DFT results

## niobium oxide Nb₂O₃ (#15), (110) surface plane, slab thickness = 8.8 Å
HSE06 hybrid DFT results
density of states within about 0.2 eV of the Fermi energy: 0.221 states/eV per atom

## Ga-Al compound Ga₂Al (#123), (001) surface plane, slab thickness = 6.1 Å
r2SCAN+D3(BJ) results
density of states within about 0.2 eV of the Fermi energy: 0.403 states/eV per atom

## Hf3TaSe8 (P2/m), sheet, 2 layers
MS-B86bl results
density of states within about 0.2 eV of the Fermi energy: 0.289 states/eV per atom

## CuAl2Se4 (I-42m), (101) surface, 9.5 Å film
r2SCAN meta-GGA results
density of states within about 0.2 eV of the Fermi energy: 0.760 states/eV per atom

## Sc-Pd-Ni compound Sc₅PdNi₄ (#123), (110) surface plane, slab thickness = 8.9 Å
BEEF-vdW results
density of states within about 0.2 eV of the Fermi energy: 0.719 states/eV per atom

## manganese zirconium germanide Mn₂ZrGe₂ (#139), (100) surface plane, slab thickness = 5.6 Å
r2SCAN meta-GGA results
remark: doubtful
density of states within about 0.2 eV of the Fermi energy: 0.607 states/eV per atom

## Mn-Ga compound Mn₂Ga₅ (#127), (100) surface plane, slab thickness = 4.3 Å
r2SCAN+rVV10 results
density of states within about 0.2 eV of the Fermi energy: 0.510 states/eV per atom
largest atomic spin magnetic moment: 3.837 Bohr magnetons

## titanium gallium carbide Ti₆Ga₂C (#225), (111) surface plane, slab thickness = 4.7 Å
HSE06 hybrid DFT results
density of states within about 0.2 eV of the Fermi energy: 0.310 states/eV per atom
electron spin polarization in an energy window around EF: 30.16 %
largest atomic spin magnetic moment: 0.729 Bohr magnetons

## cesium tungsten bromide Cs₂WBr₆ (#225), (111) surface plane, slab thickness = 6.1 Å
r2SCAN meta-GGA results
density of states within about 0.2 eV of the Fermi energy: 1.509 states/eV per atom

## GeNiPt₅Si₂ (#38)
DFT (PBEsol) results
density of states within about 0.2 eV of the Fermi energy: 0.227 states/eV per atom
GH: 35.13 GPa
VRH-averaged elastic modulus E: 99.93 GPa
Poisson's ratio (Hill): 0.422
longitudinal wave speed cL in a polycrystal: 4.172 km/s
polycrystalline transverse sound velocity: 1.529 km/s

## yttrium platinum zinc silicide Y₃PtZn₃Si₂, slab model of the (10-10) surface, ~12 Å thick, indexed on the ordered crystal's axes, outermost Y replaced by La
DFT (PBEsol) results
density of states within about 0.2 eV of the Fermi energy: 0.523 states/eV per atom

## hafnium zirconium titanium nitride HfZr₂TiN₄ (#187)
r2SCAN meta-GGA results
density of states within about 0.2 eV of the Fermi energy: 0.285 states/eV per atom

## Co-Pt-Al compound Co₃Pt₂Al (#123)
rev-vdW-DF2 results
density of states within about 0.2 eV of the Fermi energy: 1.223 states/eV per atom
electron spin polarization in an energy window around EF: -58.56 %
largest atomic spin magnetic moment: 1.841 Bohr magnetons

## CaZnGe (P-6m2), (11-20) surface, 4.2 Å film
DFT (PBEsol) results
density of states within about 0.2 eV of the Fermi energy: 0.381 states/eV per atom

## GeSnTe₃ (#162), two-dimensional crystal, 1 ML
rVV10 results
remark: doubtful
density of states within about 0.2 eV of the Fermi energy: 0.517 states/eV per atom

## Pt-Pd-Ni compound PtPd₄Ni₄ (#139)
r2SCAN meta-GGA results
density of states within about 0.2 eV of the Fermi energy: 1.150 states/eV per atom
electron spin polarization in an energy window around EF: -76.71 %
largest atomic spin magnetic moment: 0.942 Bohr magnetons

## Rh-Co compound Rh₄Co (#87)
r2SCAN meta-GGA results
density of states within about 0.2 eV of the Fermi energy: 1.226 states/eV per atom
electron spin polarization in an energy window around EF: -1.13 %
largest atomic spin magnetic moment: 2.240 Bohr magnetons

## WSTe (F-43m), (001) surface, 5.1 Å film
r2SCAN meta-GGA results
density of states within about 0.2 eV of the Fermi energy: 0.497 states/eV per atom

## PtSeTe (#12)
HSE06 hybrid DFT results
density of states within about 0.2 eV of the Fermi energy: 0.269 states/eV per atom

## Fe-Pd compound Fe₃Pd₅ (#123), (110) surface plane, slab thickness = 5.7 Å
HSE06 hybrid DFT results
density of states within about 0.2 eV of the Fermi energy: 0.318 states/eV per atom
largest atomic spin magnetic moment: 3.566 Bohr magnetons

## STeY₂(11-20) slab (#160), slab thickness = 4.0 Å
r2SCAN+rVV10 results
density of states within about 0.2 eV of the Fermi energy: 0.813 states/eV per atom

## Hf-Nb-Mo compound HfNb₂Mo₈ (#12), (001) surface plane, slab thickness = 13.7 Å
r2SCAN meta-GGA results
density of states within about 0.2 eV of the Fermi energy: 0.763 states/eV per atom

## In₅SSe₂Te₂(11-20) slab (#160), slab thickness = 8.3 Å
DFT (PBEsol) results
density of states within about 0.2 eV of the Fermi energy: 0.263 states/eV per atom

## La-Au-Ag compound La₂Au₄Ag₃ (#69), (001) surface plane, slab thickness = 14.5 Å
r2SCAN+SOC results
remark: doubtful
density of states within about 0.2 eV of the Fermi energy: 0.493 states/eV per atom